Computed values

1. MnFePd2 (I4/mmm): r2SCAN bulk modulus K 156 GPa
2. RbLaTc2O6 (Pmma): r2SCAN volumetric mass density 6.79 g/cc, energy above the convex hull of competing phases -50 meV atom⁻¹, cohesive energy (E_coh) 5.72 eV/atom
3. LiCrGeO4 (P-4m2): r²SCAN+U E_form -2.21 eV/atom
4. BeGe(BO3)2 (R-3): r2SCAN average volume per atom 7.7 A^3/atom
5. CaGa2Se4 (I-4): r²SCAN+D3 volumetric mass density 4.55 g/cc, energy above the convex hull of competing phases 53 meV atom⁻¹ [lab value: CaGa2Se4 (BaIn2Se4 type, Fddd): density 4.68 g/cm³ (directly measured density)]
6. Cs2CrSnCl6 (I4/mmm): r²SCAN+U+rVV10 average volume per atom 29.4 A^3/atom
7. KBaTa2S6 (P-3m1): r2SCAN average volume per atom 24.4 A^3/atom
8. CrNbVO6 (P42nm), double counting: following, kelvin: 600: PBEsol+DMFT at 600 K relative spectral weight of the magnetic ions at the poorer edge of that gap 80 %
9. Mg2PdF6 (P-31m): r²SCAN+rVV10 magnetization M 0.00 Bohr magnetons per atom
10. SO2Cl2 (Fdd2): r²SCAN+rVV10 E_form -0.87 eV/atom
11. Gd2FeSc2Cl4 (Cc): r2SCAN transport spin polarization for the optimal current direction 0.0 %, largest altermagnetic splitting between spin-up and spin-down bands 0.00 eV, average AM spin splitting 0.000 eV, energy of the lowest non-altermagnetic order relative to the lowest altermagnetic order -88.2 meV per magnetic atom
12. rhombohedral K2LiAlF6 (R-3m): r2SCAN shear modulus G 31 GPa, Young's modulus 78 GPa